Simulation summary

With r²SCAN+rVV10, we obtain for K4CdAs2 [R-3m] a magnetic moment per atom of 0.00 Bohr magnetons per atom.